Q: What does hybrid DFT (HSE06) give for monoclinic sodium lanthanum titanate (C2/m)?
A: The mean atomic volume is 15.9 Å³/atom.